{"formula": "hexagonal La2O3", "case": "pair made of a vacant oxygen site and a hydrogen interstitial defect (Va_O–H_i), charge -3, spin 1, on the O site with 4 La at a mean 2.39 Å, about C3v symmetry, nucleus: La with 7 O at 2.36 to 2.87 Å and 1 H at 2.38 Å, 3.76 Å from the atom with the most spin", "xc": "r2SCAN on HSE06 geometries", "remark": "hardly checked against measurements for such a metal; not fully relaxed; the orbital term is left out, and may be large; the isotropic part lacks core polarization", "isotropic HFCC for lanthanum-139 [MHz]": -9.36, "¹³⁹La dipolar hyperfine term A_dip (A∥ = A_iso + 2A_dip) [MHz]": -0.30}